{"compound": "In2TlGaTe4", "space_group": "No. 23", "system": "biaxially strained by -1.2% in the (100) plane", "method": "PBEsol", "V/N [A^3/atom]": 29.2}
{"compound": "Na2AgBi3S6", "space_group": "No. 12", "system": "biaxially strained by -0.5% in the (001) plane", "method": "r2SCAN", "direction-averaged hole mass mh (harmonic mean) [m_e]": 0.514}
{"compound": "CoNiMo2O8", "space_group": "No. 12", "method": "PBE+U", "V/N [A^3/atom]": 12.8}
{"compound": "RuGe", "space_group": "No. 221", "system": "lattice fixed to that of RuSi", "method": "PBEsol", "arithmetic mean of the Voigt and Reuss shear moduli [GPa]": 132.5, "modulus of elasticity (Hill average) [GPa]": 354.4, "elastic stiffness coefficient c11 [GPa]": 612.7, "elastic stiffness coefficient c12 [GPa]": 236.7, "elastic stiffness coefficient c44 [GPa]": 104.6, "Poisson's ratio from the Hill-averaged bulk and shear moduli": 0.337}